According to LAK ΔSCF on r2SCAN geometries, a hydroxyl's O at interstitial H (charge +1) in amorphous oxide with a metal composition of In:Ga:Zn = 5:1:3 (remark: a learned potential made the glass; some sites aren't minima in HSE06; some sites include a lasting rearrangement of the glass) has a scatter (1σ) of the core-level O 1s binding-energy shift (over 25 sites) of 0.38 eV.